DFT results

Within r2SCAN+rVV10, the reaction C2H5S* → C2H5* + S* at a full inhibitor layer of diethyl sulfide (bound by Et2S → C2H5S* + C2H5*; 2.7 per nm²) on clean W(110) (1.48 nm² cell) is found to have a Bader charge of the reacting W atom at the transition state of 0.29 e, a Bader charge of the reacting S atom at the transition state of -0.78 e and a Bader charge of the reacting C atom at the transition state of -0.20 e.